With PET-OMAD-S (machine-learned potential), we obtain for Sn2InCu3Ag2 (space group Pm) an atomic volume of 17.5 Å3/atom.
With HSE06, we obtain for SnPb3Se4 (space group P4/mmm) ([110] axis strained uniaxially by +2.4%) (remark: doubtful: it includes the strain energy of another functional's geometry) a strain energy of 10.69 meV atom⁻¹.